Crystal & Symmetry & Method & Remark & Energy of mixing from CoSi2 and RuSi2 in the Fm-3m structure [meV/atom] \\
\hline
CoRuSi4 & P4/mmm & PBEsol & doubtful: it includes the strain energy of another functional's geometry & -14.48 \\